Computed values

crystal & symmetry & system & functional & remark & result \\
\hline
FeO$_4$Rb$_3$ & I4/mmm, No. 139 & - & DFT-PBEsol & doubtful & electron band mass 2.41 m_e \\
Co$_3$Hf$_2$Mn & R$\bar{3}$m, No. 166 & -0.5% biaxial strain in the (0001) plane & DFT-PBEsol & - & strain along the (0001) plane normal 0.387 % \\
Pb$_3$SSe$_3$Zn & Amm2, No. 38 & at 2 GPa & DFT-r2SCAN & - & calculated band-gap energy 0.53 eV \\
BaCdSe$_4$Ti & P2$_1$/m, No. 11 & - & DFT-r2SCAN & - & average volume per atom 29.4 Å³ per atom \\
PdAg3 & P63/mmc & - & HSEsol & - & electronic density of states near the Fermi level (within about 0.2 eV) 0.230 states/eV per atom \\
hcp ruthenium metal & P6$_3$/mmc, No. 194 & +1.6% biaxial strain in the (0001) plane & CHGNet 0.3.0 (machine-learned potential) & - & E(ε) − E(0) 7.642 meV/atom; mean in-plane stress (negative in compression) 5.285 GPa \\
MgNb$_2$Pt$_9$ & P4/mmm, No. 123 & - & DFT-r2SCAN & - & formation energy -0.71 eV atom⁻¹ \\
C$_8$H$_7$BrO$_2$ & P$\bar{1}$, No. 2 & - & HSE06+D3(BJ) & - & calculated band-gap energy 3.49 eV \\
Ga$_2$GeO$_6$Zn & R3, No. 146 & on the lattice of ZnIn2GeO6 & WC & - & calculated smallest valence-to-conduction band gap at the same k-point 1.370 eV \\
Al$_2$Co$_5$Fe & I4/mmm, No. 139 & - & PBEsol+DMFT & - & largest long-lived d-shell local moment in the paramagnetic state 2.461 μB; largest unscreened (instantaneous) d-shell local moment 2.712 μB \\
Co3CuPtNi3 & Fmmm & - & EAM (force field) & - & average volume per atom 11.3 Å³ per atom \\
Cd4HgO5 & I4/m & - & LDA (VWN) & - & electronic density of states near the Fermi level (within about 0.2 eV) 0.177 states/eV per atom \\